Calculated properties

We ran GGA-PBEsol on V3Fe (Pm-3n) (-2.25% biaxial strain in the (001) plane) and found that its density of electronic states g(E) within roughly 0.2 eV on either side of the Fermi level is 0.786 states/eV per atom, its E_strain is 20.08 meV atom⁻¹ and its average in-plane normal stress (+ tensile, − compressive) is -12.26 GPa.
When Mo2WTaP4 (Amm2) is calculated with GGA-PBEsol, the density of electronic states g(E) within roughly 0.2 eV on either side of the Fermi level is 0.369 states/eV per atom, the Voigt–Reuss–Hill shear modulus is 143.6 GPa, the Hill-averaged Young's modulus is 358.3 GPa, the isotropic Poisson ratio (VRH) is 0.248, the longitudinal sound speed in the polycrystalline material is 6.625 km s⁻¹ and the aggregate shear-wave velocity VS is 3.837 km s⁻¹.